Simulation summary

Calculations on sphalerite-structure AlN:(Zn,Ge) with 25 at.% Zn and 25 at.% Ge relative to all cations (zero pressure, one Al24Zn12Ge12N48 SQS) with HSE06 on r2SCAN+rVV10 geometries (remark: this method missed its lab check) yield a calculated band gap (counting any defect levels) of 2.74 eV. With PBEsol, we obtain for the (11-21)[1-100] symmetric tilt grain boundary in hcp Ti (elongated normal to the grain boundary at 0 K with transverse dimensions constrained, 36-site bicrystal of least width 5.1 Å, boundaries separated by 13 Å, 520 eV plane-wave cutoff, strain based on the clean bicrystal's length, positive values tensile) (remark: a lower structure of the boundary may exist; the cell's two boundaries interact; a rearranged structure's, as it has already given way in part) a normal stress (at 27% strain) of 17.5 GPa, a normal stress (at 30% strain) of 18.4 GPa, a normal stress (at 33% strain) of 18.9 GPa and a normal stress (at 33.75% strain) of 18.8 GPa. With r2SCAN on HSE06 geometries, we obtain for Ba on Hf's site next to interstitial Cu in monoclinic HfO2 (P21/c) (charge +1, spin 1, about C1 symmetry, nucleus: O with 2 Hf at 2.01 to 2.05 Å, 1 O at 2.04 Å and 1 Ba at 2.44 Å, 3.82 Å from the atom with the most spin) (remark: in a test radical the isotropic part was over 25% off the all-electron value) an isotropic ¹⁷O hyperfine coupling a of -41.7 MHz and an axial ¹⁷O hyperfine coupling b (A∥ = a + 2b) of -36.8 MHz. With HSE06, we obtain for a substitutional nickel impurity (NiC) in cubic diamond (C) (charge 0, spin 1, about C3v symmetry, nucleus: C with 3 C at 1.49 to 1.52 Å and 1 Ni at 1.76 Å, 1.76 Å from the atom with the most spin, mean of 3 alike) a principal ¹³C hyperfine value (smallest in size) of 7.54 MHz, a principal ¹³C hyperfine value (middle in size) of 8.92 MHz, a principal ¹³C hyperfine value (largest in size) of 58.9 MHz and a core-polarization part of the isotropic ¹³C hyperfine coupling of -19.6 MHz. With ωB97X-D3(BJ), we obtain for the vapor-phase conversion of Pt(CH2CHCH2)2 into PtH(CH2CHCH2)2(SiH3) via SiH4 oxidative addition an activation entropy at 298 K and 1 bar (from separated reactants, singlet path) of -136.9 J/(mol K) and a zero-point contribution to the activation enthalpy (from separated reactants, singlet path) of 5.5 kJ/mol. With r2SCAN on r2SCAN+rVV10 geometries, we obtain for a Ga atom (in C2H6Ga; bonded to 2 C, and to 2 O of the surface) of the adsorbed product of the step O-H* + GaMe3 → O-GaMe2* + CH4 on OH-terminated anatase TiO2(001) (4.7 terminal OH nm⁻²) (adsorbed at a surface density of 0.78 × 10¹⁴ per cm²) (remark: the real surface's full reconstruction is left out; the product may have lower forms) a Bader charge of Ga (ground state) of 1.47 e, a Bader charge of Ga (with the core hole, counting its charge) of 1.79 e and an adsorbate's gain of Bader electrons with the core hole (which overstates the charge transfer) of 0.24. With r²SCAN, we obtain for interstitial H near the interface of SiO2 on the polar faces of 4H-SiC (model 3) (3.1 Å into the amorphous SiO2 from interface 1, the Si face, (0001), of 4H-SiC against SiO2, bonded to 1 O at charge +1, bonded to 1 Si at charge -1) (remark: one site in one model; a metastable level in HSE06; its rebonding leaves an atom further out short of a bond; the defect moves or rebonds away from this site; the same calculation in HSE06 missed its lab check) a transition level above valence band of 4H-SiC (0/-1) of 1.33 eV. Calculations on aqueous-phase scission of the tantalum–oxygen bond in TaO(OH)2-OTaO(OH)2 (a molecular model for Ta2O5) by the HF2⁻ ion (no further explicit solvent waters, etchant at 1 M, metal binds the new group first) with ωB97M-V/C-PCM//B3LYP-D4 (remark: this method missed its lab check; the change with temperature is unreliable; rough, as its top isn't a saddle; the metal has fewer neighbors than in many solids, so may react far more easily than its film; the metal may hold too few waters; with so few waters the barrier may be far off; ωB97M-V's barriers on metals are below measured ones; forms with a further bridge, which can be much lower, were left out) yield a log10 of the Eyring rate per bond in s⁻¹ (80 °C, 1 mol/L of etchant) of 3.1. With TASK, we obtain for 2 F at a regular As–As bond near the interface of Al2O3 on In0.5Ga0.5As(001) with an As-terminated surface (d = 1.2 Å into In0.5Ga0.5As, interface 1: upper As-term. In0.5Ga0.5As(001)/Al2O3) (remark: one site in one model; shallow levels aren't counted; the passivant doesn't stay bonded at the defect; the defect moves or rebonds away from this site; includes a wider rearrangement of the stack) a stable charge with the Fermi level at the VBM of In0.5Ga0.5As of 0.00 e and a stable charge with the Fermi level at the CBM of In0.5Ga0.5As of -2 e. Calculations on the band of the antisymmetric Si-N stretch of NH bonded to two Si (one mode per cell) on amorphous Si3N4 with 4.3 F and 4.3 NH per nm² (A_cell = 1.2 nm²) with PBEsol (remark: one small patch, and a learned potential made the glass) yield a mean length of the stretching bonds of 1.692 Å. With PBEsol ΔSCF on r2SCAN+rVV10 geometries, we obtain for a C atom (bonded to H, N and C, and to Pt of the surface; one of 2 alike) of intact adsorbed pyridine on bare Pt(111) (coverage 0.94 per nm²) (remark: not checked against measurements) a core-level C 1s binding-energy shift (relative to C bonded to H, N and C in gaseous pyridine, after adding the adsorbate-free surface's work function) of -0.57 eV. With PBE0-D3(BJ)/SMD//B3LYP-D4, we obtain for the aqueous reaction of water with the SiO2 model cluster SiF3-OSi(OH)3 that breaks the Si–O bond (microsolvated by 4 additional waters, in pure water, associative channel) (remark: this method missed its lab check; the vibrations don't confirm a saddle) a Gibbs energy of the first transition state relative to the separated reactants (Si-O forms, 25 °C) of 24.0 kJ/mol.